First-principles data

trigonal Pd<sub>3</sub>Au<sub>4</sub>AgSn<sub>8</sub> in P-3m1 by SOGGA → N(E) within ~0.4 eV of E<sub>F</sub> 0.377 states/eV per atom
YSc4InN6 in P-3m1, neutral N vacancy (next to 6 Sc), 36-atom cell, from the pure elements by r2SCAN → E<sub>form</sub> 3.75 eV
Ca2LaIr in Pnma, (010) surface, 9.6 Å film by SevenNet-0 (machine-learned potential) → specific surface energy 0.23 J/m2
trigonal Sr<sub>9</sub>Sn<sub>3</sub>O<sub>2</sub> in P-3m1, Bi atom occupying a Sn lattice site (site 2 of 2), 1 out of 6 by PET-OMat-S (machine-learned potential) → substitution energy -0.16 eV
rhombohedral ScIn<sub>2</sub>AlN<sub>4</sub> in R3m by PBEsol → c<sub>33</sub> 412.0 GPa, c<sub>44</sub> 108.5 GPa, Poisson's ratio (Hill) 0.257, isotropic aggregate V<sub>P</sub> 7.365 km s⁻¹, isotropic aggregate V<sub>S</sub> 4.213 km s⁻¹, Debye characteristic temperature from elastic data 623.9 K
cubic ScAu<sub>2</sub>Zn in Fm-3m, (110) face, t<sub>film</sub> = 9.2 Å by HISS → calculated energy band gap 0.00 eV
rhombohedral Sc<sub>4</sub>IrPt<sub>2</sub>Zn in R-3m by optPBE-vdW → N(E) within ~0.4 eV of E<sub>F</sub> 0.638 states/eV per atom
MoPd3 in R-3m by mTASK → N(E) within ~0.2 eV of E<sub>F</sub> 0.925 states/eV per atom, Fermi-surface average of v<sub>F</sub> 4.384 10⁵ m/s
monoclinic InGa<sub>3</sub>N<sub>3</sub>As in Cm, (010) face, t<sub>film</sub> = 5.2 Å by HSE06 → calculated lowest direct bandgap 1.344 eV
hexagonal Mg<sub>14</sub>MnBi in P-6m2, neutral Mn-on-Mg antisite defect (next to 10 Mg and 2 Mn), 32-atom supercell by PBEsol → N(E) within ~0.4 eV of E<sub>F</sub> 0.510 states/eV per atom, spin polarization near the Fermi level -24.86 %, largest on-site spin moment 3.800 Bohr magnetons
Ti5Si in R32 by MACE-MPA-0 (machine-learned potential) → mean atomic volume 16.0 A^3/atom
Zr4FeCu3 in P4/mmm, (110) surface, 6.8 Å film by r2SCAN (remark: doubtful) → specific surface energy 1.75 J/m2
tetragonal Zr<sub>4</sub>GaSb in P4/mcc, Zn atom occupying a Ga lattice site, 1 out of 4 by r2SCAN → substitution energy 1.13 eV
tetragonal dizirconium silicide in I4/mcm by r2SCAN → cell length a 6.630 Å, lattice parameter c 5.296 Å; vs expt.: a = 6.612, c = 5.294 Å (CuAl2 type (C16), X-ray diffraction)
monoclinic Ta<sub>5</sub>Ti<sub>3</sub>C<sub>8</sub> in C2/m, neutral vacant C site (site 3 of 3), 32-atom supercell by r2SCAN → mean outward relaxation of the nearest neighbours around the defect 0.100 Å, largest displacement magnitude among host-lattice atoms 0.142 Å
rhombohedral NdOF in R-3m, (11-20) surface, 3.9 Å film by SOGGA (remark: doubtful: it includes the strain energy of another functional's geometry) → specific surface energy 0.77 J/m2
orthorhombic MgZn<sub>4</sub>Se<sub>4</sub>Te in Imm2 by HSE06 → ΔH<sub>f</sub> -0.91 eV atom⁻¹
tetragonal CdInGaSiAs<sub>4</sub> in I-4 by PBEsol0 → calculated energy band gap 1.80 eV
monoclinic Pt<sub>4</sub>Ag<sub>2</sub>Se<sub>5</sub>S in Cm by HSE06 → m<sub>e</sub>* 0.25 mₑ
tetragonal TaNb<sub>4</sub>Mn<sub>5</sub> in P4/mmm, (110) face, t<sub>film</sub> = 8.6 Å by PBEsol → specific surface energy 2.94 J/m2
rhombohedral Cd<sub>3</sub>Hg<sub>2</sub>STe<sub>4</sub> in R3m, (11-20) face, t<sub>film</sub> = 4.5 Å by HSE06 → electron affinity (EA) 3.34 eV
tetragonal Ca<sub>2</sub>Rh<sub>3</sub>AlSi<sub>4</sub> in P-4m2, neutral Rh-on-Ca antisite defect, 30-atom supercell by WC → N(E) within ~0.4 eV of E<sub>F</sub> 0.467 states/eV per atom
tetragonal Ti<sub>2</sub>CrAg in P4/mmm, (110) face, t<sub>film</sub> = 4.3 Å by MS0 → N(E) within ~0.2 eV of E<sub>F</sub> 1.105 states/eV per atom
orthorhombic In<sub>7</sub>As<sub>5</sub>Sb<sub>2</sub> in Immm, neutral vacant In site (site 3 of 4), 28-atom supercell by r2SCAN → N(E) within ~0.4 eV of E<sub>F</sub> 0.558 states/eV per atom